Task: estimate the DFT (PBE) result for a two-dimensional crystal of VAsBr (+2% in-plane biaxial strain) (remark: doubtful: the smearing may have much effect on the result).
Answer: calculated bandgap energy 0.00 eV

Q: What does HSE06@PBE give for Al4Se3S (P3m1)?
A: The calculated bandgap energy is 1.88 eV.